First-principles data

GePbCSn (P$\bar{4}$m2) by DFT-LDA → density of states within about 0.2 eV of the Fermi level 0.208 states/eV per atom
FeCuAl (P4/nmm) by optB86b-vdW+SOC → density of states within about 0.2 eV of the Fermi level 0.446 states/eV per atom, largest spin moment on one atom 2.022 μB, largest orbital moment on one atom, in size 0.045 μB
TiZr2Zn3 (P4/mmm) by r2SCAN+rVV10 → density of states within about 0.2 eV of the Fermi level 0.295 states/eV per atom
LaAu$_2$Zn$_3$ (P6/mmm) by DFT (PBEsol) → density of states within about 0.2 eV of the Fermi level 0.543 states/eV per atom, shear modulus (Hill average) 40.93 GPa, Young's modulus (Hill average) 108.6 GPa, elastic constant C11 153.3 GPa, elastic constant C12 73.47 GPa, elastic constant C13 78.22 GPa